{"formula": "Ga2NSb", "sg": "#156", "case": "10 GPa", "xc": "PET-OMat-S (machine-learned potential)", "remark": "without LO-TO splitting", "highest zone-center phonon [cm-1]": 588}
{"formula": "LiAlSiGeO6", "sg": "P2", "case": "-0.5% biaxial strain in the (010) plane", "xc": "G0W0+BSE", "binding energy of the lowest direct exciton [eV]": 1.275, "energy of the lowest bright exciton [eV]": 6.898, "refractive index at 589 nm with excitons": 1.543}
{"formula": "Bi2Sc4SeS", "sg": "#119", "xc": "r2SCAN", "density of states within about 0.2 eV of the Fermi level [states/eV per atom]": 0.517}
{"formula": "paraelectric NbLiO3", "xc": "HSE06+BSE", "binding energy of the lowest direct exciton [eV]": 0.431, "refractive index at 589 nm with excitons": 2.532, "measured": "NbLiO3 (R3c): refractive index = 2.2 (at 1060 nm, 298 K)"}
{"formula": "Zn5PbS5Se", "sg": "#156", "case": "constrained to the HgZn5S5Se lattice", "xc": "PBEsol", "calculated smallest direct gap [eV]": 1.529}
{"formula": "CoIrTi2", "sg": "#166", "xc": "vdW-DF", "remark": "doubtful: it includes the strain energy of another functional's geometry", "formation energy [eV/atom]": -0.65}
{"formula": "SnHf3S7Se", "sg": "#156", "xc": "PET-OMat-S+D3(BJ) (machine-learned potential)", "formation energy [eV/atom]": -1.37}
{"formula": "C5OsSe5", "sg": "C2/c", "xc": "evGW0@r2SCAN", "calculated band gap [eV]": 2.26}